DFT results

When Zn2TeSe (P-4m2) is calculated with r²SCAN+rVV10, the enthalpy of mixing ΔH_mix from the F-43m end members ZnSe and ZnTe is 24.26 meV per atom.

When Se1 Te3 Zn4 (P-43m, #215) is calculated with revPBE (remark: doubtful: it includes the strain energy of another functional's geometry), the enthalpy of mixing ΔH_mix from the F-43m end members ZnSe and ZnTe is 16.82 meV per atom.